NH2 adsorbed on TiN(111), with a full layer of F in the places of the next N, coverage 1.08 per nm², intact; r2SCAN+rVV10 (remark: an idealized termination; a bond of the surface opens); length of the shortest adsorbate-to-surface N-Ti bond 2.15 angstrom; largest change in N–H bond distance upon adsorption -0.005 angstrom